Computed values

compound  case  method  remark  typical distance from Al to the nearest Al [Å]  typical distance from Al to the nearest O [Å]  typical distance from Al to the nearest Ni [Å]  typical distance from O to the nearest O [Å]  typical distance from O to the nearest Ni [Å]  typical distance from Ni to the nearest Ni [Å]
Ni₄₈Al₁₂O₄₀ in the amorphous state  melt-and-quench model, FM starting guess for the moments  GGA-PBEsol  its elements have begun to separate, so it may depend on the cell's size; a learned potential made the glass  2.99  1.76  2.80  2.61  1.87  2.36